Simulation summary

According to SevenNet-l3i5 (machine-learned potential), Ti3VN4 [No. 221] has a formation energy of -1.55 eV atom⁻¹. At the PBEsol level, a sheet of Pt3TeS4Se (remark: doubtful) shows an electron affinity χ of 3.99 eV.